DFT results

Q: What does DD-RSH-CAM give for Bi substituting for Zn (BiZn) in inverse spinel SnZn2O4 (P4_122, No. 91) (on the 4c site with 4 O neighbours at a mean 1.99 Å) (remark: not converged with the cell's size; spin-orbit coupling matters here, and is left out; the carriers may be the host's own; a charge may not be stable; the host's gap may be too wide)?
A: The (3+/2+) level relative to the valence band maximum is 1.30 eV and the (3+/2+) level's depth below the conduction band minimum is 3.48 eV.